Calculations on the reaction Ru(C2H5)Cp(CO)2* → Ru(C2H4)Cp(CO)2* + H* on Ru(0001) precovered with 10.1 H per nm² (supercell area of 1.59 nm²) with harmonic transition-state theory on optB88-vdW//rev-vdW-DF2 (remark: the same calculation in rev-vdW-DF2 missed its lab check on clean surfaces' barriers; the search may have missed a lower arrangement of the layer; may be too fast, as any rise to the separated fragments isn't counted) yield a log10 of the forward rate constant in s⁻¹ (200 °C) of 3.9, a log10 of the forward rate constant in s⁻¹ (300 °C) of 5.4, a log10 of the forward rate constant in s⁻¹ (400 °C) of 6.4 and a log10 of the reaction probability per collision from the gas (300 °C, if the layer doesn't block it) of 0.0. Calculations on MoF* + H* -> Mo* + HF* on molybdenum(321) with harmonic transition-state theory on optB88-vdW//rev-vdW-DF2 (remark: the same calculation in rev-vdW-DF2 missed its lab check on barriers) yield a log10 of the forward rate constant in s⁻¹ (200 °C, per site at unit coverages) of -10.6, a log10 of the forward rate constant in s⁻¹ (300 °C, per site at unit coverages) of -6.4, a log10 of the forward rate constant in s⁻¹ (400 °C, per site at unit coverages) of -3.5 and a log10 of the backward rate constant in s⁻¹ (300 °C, per site at unit coverages) of 11.0.